tetragonal AlS3Y4 in I4/mmm, with the lattice vectors of Y4InS3 / r²SCAN / mean distance to the nearest neighbour: 2.841 Å / mean distance from the Al site to its 6 nearest neighbours: 2.879 Å
cubic HgLiPtV in F-43m, with the lattice vectors of LiVPtZn / HSE06 / mean distance to the nearest neighbour: 2.584 Å / mean distance from the Hg site to its 8 nearest neighbours: 2.584 Å
monoclinic Cl4CsK2Tl in P2/m, (010) in-plane biaxial strain of +1.5%, no out-of-plane cell relaxation / r²SCAN / mean distance to the nearest neighbour: 3.219 Å / shortest distance from K to its first shell of neighbours: 3.144 Å / longest distance from K to its first shell of neighbours: 3.276 Å
rhombohedral Co2SSe2 in R-3m, with the lattice vectors of Mn2SSe2 / rev-vdW-DF2 / mean distance to the nearest neighbour: 2.379 Å / mean distance from the Co site to its 6 nearest neighbours: 2.399 Å
monoclinic SSeSn3Te in C2/c, with the lattice vectors of Pb3SeSTe / r²SCAN / mean distance to the nearest neighbour: 2.923 Å / mean distance from the Sn site to its 6 nearest neighbours: 3.130 Å
2H-MoTe2, strained +4.5% in shear between [11-20] and [0001] / r²SCAN+rVV10 / mean distance to the nearest neighbour: 2.717 Å / shortest distance from Mo to its first shell of neighbours: 2.717 Å / longest distance from Mo to its first shell of neighbours: 2.724 Å
monoclinic CrRh10W in Cm, with the lattice vectors of CrWCo10 / PBEsol / mean distance to the nearest neighbour: 2.440 Å / mean distance from the Rh site to its 12 nearest neighbours: 2.474 Å
tetragonal CdCo4Pt5 in P4/mmm, with the lattice vectors of Co4Pt5Zn / PBEsol / mean distance to the nearest neighbour: 2.583 Å / mean distance from the Cd site to its 12 nearest neighbours: 2.793 Å
Cd2GeO4 in I4/mmm, on the lattice of Pb2GeO4 / r²SCAN / mean distance to the nearest neighbour: 2.125 Å / mean distance from the Cd site to its 9 nearest neighbours: 2.693 Å
tetragonal KLi2NaRb4Te4 in I-42m, with the lattice vectors of Rb4NaAgLi2Te4 / PBEsol / mean distance to the nearest neighbour: 3.159 Å / mean distance from the K site to its 4 nearest neighbours: 3.122 Å
Ni2S3 in R-3, on the lattice of Ni2Se3 / r²SCAN / mean distance to the nearest neighbour: 2.334 Å / mean distance from the S site to its 4 nearest neighbours: 2.381 Å
monoclinic Se3Zr in P21/m, strained +2.25% in shear between [010] and [100] / HSE06+D3 / mean distance to the nearest neighbour: 2.529 Å / shortest distance from Zr to its first shell of neighbours: 2.723 Å / longest distance from Zr to its first shell of neighbours: 2.871 Å
rhombohedral CrRbSe2 in R-3m, with the lattice vectors of CsCrSe2 / PBEsol / mean distance to the nearest neighbour: 2.794 Å / mean distance from the Rb site to its 12 nearest neighbours: 3.646 Å
cubic RhTeZn in F-43m, (110) in-plane biaxial strain of +2.4%, no out-of-plane cell relaxation / r²SCAN / mean distance to the nearest neighbour: 2.688 Å / shortest distance from Rh to its first shell of neighbours: 2.687 Å / longest distance from Rh to its first shell of neighbours: 2.706 Å
orthorhombic Ge2Lu2Zn in Immm, with the lattice vectors of Lu2ZnSi2 / r²SCAN / mean distance to the nearest neighbour: 2.652 Å / mean distance from the Ge site to its 3 nearest neighbours: 2.503 Å
rhombohedral CuSr in R-3m, (0001) in-plane biaxial strain of +1.5%, no out-of-plane cell relaxation / r²SCAN / mean distance to the nearest neighbour: 2.860 Å / shortest distance from Sr to its first shell of neighbours: 3.205 Å / longest distance from Sr to its first shell of neighbours: 3.212 Å
trigonal Br6CdPb2 in P-31m, -1.5% uniaxial deformation along [11-20], cell otherwise fixed / r²SCAN+rVV10 / mean distance to the nearest neighbour: 2.851 Å / shortest distance from Br to its first shell of neighbours: 2.797 Å / longest distance from Br to its first shell of neighbours: 3.032 Å
tetragonal Au2LaSi2 in P4/nmm, with the lattice vectors of UAu2Si2 / PBEsol / mean distance to the nearest neighbour: 2.603 Å / mean distance from the La site to its 18 nearest neighbours: 3.316 Å
trigonal AlBi2In5P4 in P3m1, with the lattice vectors of In5AlP4Sb2 / r²SCAN / mean distance to the nearest neighbour: 2.566 Å / mean distance from the Bi site to its 4 nearest neighbours: 2.796 Å
orthorhombic Ni7PdPtRu3 in Pmmm, with the lattice vectors of Fe3PtPdNi7 / PBEsol / mean distance to the nearest neighbour: 2.470 Å / mean distance from the Ru site to its 12 nearest neighbours: 2.534 Å
MnFe2Co2 in Fmm2, +3.38% shear strain between [010] and [001] / PBEsol / mean distance to the nearest neighbour: 2.414 Å / shortest distance from Mn to its first shell of neighbours: 2.416 Å / longest distance from Mn to its first shell of neighbours: 2.422 Å
TiCo2Zn3 in Cmmm, on the lattice of MnCo2Zn3 / PBEsol / mean distance to the nearest neighbour: 2.485 Å / mean distance from the Ti site to its 12 nearest neighbours: 2.573 Å
hexagonal Al2CCd in P63/mmc, with the lattice vectors of GaAl2C / r²SCAN / mean distance to the nearest neighbour: 2.246 Å / mean distance from the Cd site to its 12 nearest neighbours: 2.970 Å
NaIn2LaP2 in P-3m1, on the lattice of NaLi2LaP2 / r²SCAN / mean distance to the nearest neighbour: 2.670 Å / mean distance from the In site to its 7 nearest neighbours: 2.816 Å
trigonal Ba3SSe2 in P-3m1, (11-20) in-plane biaxial strain of +2%, no out-of-plane cell relaxation / HSE06 / mean distance to the nearest neighbour: 3.298 Å / shortest distance from Se to its first shell of neighbours: 3.334 Å / longest distance from Se to its first shell of neighbours: 3.363 Å
tetragonal As4Cd2GeSn in I-42m, strained +4.5% in shear between [110] and [001] / r²SCAN / mean distance to the nearest neighbour: 2.525 Å / shortest distance from As to its first shell of neighbours: 2.449 Å / longest distance from As to its first shell of neighbours: 2.684 Å
Hf2CoCu3Al2 in P3m1, +1.6% uniaxial strain along [11-20], other dimensions held / r²SCAN / mean distance to the nearest neighbour: 2.511 Å / shortest distance from Cu to its first shell of neighbours: 2.481 Å / longest distance from Cu to its first shell of neighbours: 2.794 Å
Nb in Im-3m, -3% uniaxial strain along [001], other dimensions held / r²SCAN / mean distance to the nearest neighbour: 2.834 Å / shortest distance from Nb to its first shell of neighbours: 2.834 Å / longest distance from Nb to its first shell of neighbours: 2.834 Å
Ca2Ni6Cu3Ag in Imm2, +1.5% uniaxial strain along [001], other dimensions held / r²SCAN / mean distance to the nearest neighbour: 2.508 Å / shortest distance from Ca to its first shell of neighbours: 2.834 Å / longest distance from Ca to its first shell of neighbours: 3.300 Å
cubic Mn4N in Pm-3m, (110) in-plane biaxial strain of +3%, no out-of-plane cell relaxation / PBEsol (remark: doubtful) / mean distance to the nearest neighbour: 2.025 Å / shortest distance from Mn to its first shell of neighbours: 1.872 Å / longest distance from Mn to its first shell of neighbours: 2.687 Å
tetragonal Al2CuMo in P4/mmm, (100) in-plane biaxial strain of +2.4%, no out-of-plane cell relaxation / r²SCAN / mean distance to the nearest neighbour: 2.681 Å / shortest distance from Mo to its first shell of neighbours: 2.681 Å / longest distance from Mo to its first shell of neighbours: 2.850 Å
hexagonal GaHgLa in P63/mmc, with the lattice vectors of LaZnGa / r²SCAN / mean distance to the nearest neighbour: 2.822 Å / mean distance from the Hg site to its 3 nearest neighbours: 2.592 Å